Crystal & System & Theory & Remark & Result \\
\hline
decomposition of SiH$_3$CH$_3$* to SiH$_2$CH$_3$* + H* over silicon-terminated tetragonal MoSi$_2$(112) with preadsorbed bromine (6.5 atoms/nm²) & 1.24 nm² cell & harmonic transition-state theory on rev-vdW-DF2 & this method missed its lab check on clean surfaces' barriers; the surface itself rearranges; the layer rearranges into a higher form than its reference, and a lower one may exist; the layer has a lower arrangement that the search missed & log10 of the backward rate constant in site⁻¹ s⁻¹ at 300 °C and unit coverages 1.7 \\
I loss from cyclic CH(SiI)CHCHCHCH* to cyclic CH(Si)CHCHCHCH* and adsorbed I on Si-terminated Mo$_5$Si$_3$(110) & - & harmonic transition-state theory on RPBE//rev-vdW-DF2 & the barrier may be far too high, as the path may not begin at the reactant's lowest pose & log10 of the backward rate constant in site⁻¹ s⁻¹ at 300 °C and unit coverages 3.0 \\
step SiH$_3$CH$_3$* → SiH$_2$CH$_3$* + H* on EtCp-precovered CoSi(100) (Co/Si termination, 1.9 EtCp nm⁻²) & 1.56 nm² cell & harmonic transition-state theory on optB88-vdW//rev-vdW-DF2 & the same calculation in rev-vdW-DF2 missed its lab check on clean surfaces' barriers & log10 of the backward rate constant in site⁻¹ s⁻¹ at 300 °C and unit coverages 9.3; log₁₀ of the reaction probability per gas-surface collision at 300 °C, without blocking by the layer 0.0 \\
the reaction SiH4* → SiH3* + H* on Ru(10-15) precovered with 5.9 Si per nm² & 1.35 nm² cell & harmonic transition-state theory on rev-vdW-DF2 & this method missed its lab check on clean surfaces' barriers; no saddle was found on the path & log10 of the backward rate constant in site⁻¹ s⁻¹ at 300 °C and unit coverages 4.0; log10 of the reactive sticking probability at 300 °C 0.0 \\
the reaction SiH2I2* → SiHI2* + H* on Si-terminated CoSi2(111) precovered with 2.7 Me-amd per nm² & 1.49 nm² cell, Me-amd: N,N'-dimethylacetamidinate & harmonic transition-state theory on rev-vdW-DF2 & this method missed its lab check on clean surfaces' barriers; the layer rearranges into a lower form than its reference; the layer rearranges into a higher form than its reference, and a lower one may exist; the layer has a lower arrangement that the search missed; the barrier may be too low, as DFT didn't follow the whole path & log10 of the backward rate constant in site⁻¹ s⁻¹ at 300 °C and unit coverages 3.1 \\
dissociation of adsorbed H$_2$O$_2$ into 2 adsorbed OH on Mo(110) at an acac precoverage of 2.3 nm⁻² & 1.75 nm² cell, acac: acetylacetonate & harmonic transition-state theory on optB88-vdW//rev-vdW-DF2 & the same calculation in rev-vdW-DF2 missed its lab check on clean surfaces' barriers; the layer rearranges into a lower form than its reference; the layer has a lower arrangement that the search missed; no saddle, as the path falls straight to the products; may be too fast, as any rise to the separated fragments isn't counted; a reactant or product has no intact minimum & log10 of the backward rate constant in site⁻¹ s⁻¹ at 300 °C and unit coverages -29.6 \\
decomposition of SiH$_4$* to SiH$_3$* + H* over silicon-terminated tetragonal WSi$_2$(112) with preadsorbed tungsten (18.5 atoms/nm²) & 1.24 nm² cell & harmonic transition-state theory on rev-vdW-DF2 & this method missed its lab check on clean surfaces' barriers; an adsorbed state may be short-lived; the surface itself rearranges; the layer rearranges into a higher form than its reference, and a lower one may exist; the layer is metastable; only an estimate, as no saddle converged & log10 of the backward rate constant in site⁻¹ s⁻¹ at 300 °C and unit coverages 0.3 \\
CCCC* → CCC* + C* on Al/Co-terminated CoAl(110) & - & harmonic transition-state theory on r2SCAN+rVV10//rev-vdW-DF2 & the same calculation in rev-vdW-DF2 missed its lab check on barriers; the energy of spin polarization is rev-vdW-DF2's; the program warned about an electronic state; the slab's lower magnetic state isn't used & log10 of the backward rate constant in site⁻¹ s⁻¹ at 300 °C and unit coverages -1.7 \\
the reaction Ni(Cp)* → Ni(cyclo[CCHCHCHCH])* + H* on Ni(111) & - & harmonic transition-state theory on r2SCAN+rVV10//rev-vdW-DF2 & the same calculation in rev-vdW-DF2 missed its lab check on barriers; an adsorbate's ring lies on the surface, and has nearly left its metal; the barrier may be too low, as DFT didn't follow the whole path & log10 of the backward rate constant in site⁻¹ s⁻¹ at 300 °C and unit coverages 7.3 \\
dissociation of adsorbed SiH$_4$ into adsorbed SiH$_3$ and H on the I-covered, Si-terminated Mo$_3$Si(110) surface (6.7 I nm⁻²) & 1.35 nm² cell & harmonic transition-state theory on RPBE//rev-vdW-DF2 & the layer rearranges into a higher form than its reference, and a lower one may exist & log10 of the backward rate constant in site⁻¹ s⁻¹ at 300 °C and unit coverages 9.4; log₁₀ of the reaction probability per gas-surface collision at 300 °C, without blocking by the layer -16.9 \\
SiH$_2$Cl$_2$* → SiHCl$_2$* + H* on Si-terminated PtSi(011) (b < a < c) with 15.8 Si nm⁻² preadsorbed & 1.58 nm² cell & harmonic transition-state theory on r2SCAN+rVV10//rev-vdW-DF2 & the same calculation in rev-vdW-DF2 missed its lab check on clean surfaces' barriers; the surface itself rearranges; the layer rearranges into a higher form than its reference, and a lower one may exist; the layer rearranges into a lower form than its reference; an adsorbed state may be short-lived; the search may have missed a lower arrangement of the layer & log10 of the backward rate constant in site⁻¹ s⁻¹ at 300 °C and unit coverages -1.6 \\
the reaction TaH3(cyclo[CCHCHCHCH])(Cp)* → TaH3(Cp)* + cyclo[CCHCHCHCH]* on N-terminated ε-TaN(10-11) & - & harmonic transition-state theory on RPBE//rev-vdW-DF2 & the saddle has no imaginary mode on a rigid slab; the barrier may be too low, as DFT didn't follow the whole path & log10 of the backward rate constant in site⁻¹ s⁻¹ at 300 °C and unit coverages 0.5 \\
reaction SiH2I2* → SiHI2* + H* on Si-terminated MnP-type RhSi(011) (axes b < a < c) precovered with 4.4 CH2CHCH2 per nm² & 1.58 nm² cell & harmonic transition-state theory on rev-vdW-DF2 & this method missed its lab check on clean surfaces' barriers; the layer rearranges into a higher form than its reference, and a lower one may exist; the barrier may be too low, as DFT didn't follow the whole path & log10 of the backward rate constant in site⁻¹ s⁻¹ at 300 °C and unit coverages -2.3 \\
reaction Pt(CH3)2(Cp)* → Pt(CH3)2* + (Cp)* on Pt(111) & - & harmonic transition-state theory on rev-vdW-DF2 & this method missed its lab check on barriers & log10 of the backward rate constant in site⁻¹ s⁻¹ at 300 °C and unit coverages 5.5 \\
step TaCl* → Ta* + Cl* on the Al-terminated Al$_3$Ta(110) surface with an Al precoverage of 17.2 nm⁻² & 1.4 nm² cell & harmonic transition-state theory on optB88-vdW//rev-vdW-DF2 & the same calculation in rev-vdW-DF2 missed its lab check on clean surfaces' barriers; the surface itself rearranges; an adsorbed state may be short-lived; a lower path, on which other bonds change too, may exist & log10 of the backward rate constant in site⁻¹ s⁻¹ at 300 °C and unit coverages 10.9 \\
the reaction Si2H6* → SiH3SiH2* + H* on Si-terminated C54-TiSi2(111) precovered with 5.9 I per nm² & 1.36 nm² cell & harmonic transition-state theory on optB88-vdW//rev-vdW-DF2 & the same calculation in rev-vdW-DF2 missed its lab check on clean surfaces' barriers; the surface itself rearranges; the layer rearranges into a higher form than its reference, and a lower one may exist; the layer has a lower arrangement that the search missed & log10 of the backward rate constant in site⁻¹ s⁻¹ at 300 °C and unit coverages 6.8 \\